| crystal | symmetry | method | effective mass of electrons [m_0] |
|---|---|---|---|
| calcite CaCO3 | R-3c | PBEsol | 1.85 |
| ordered Sc₀.₅Ga₀.₅N | R3̄m | PBE | 0.50 |